* HfZr₂Cu in P4/mmm, No. 123: LDA volume 19 Å³/atom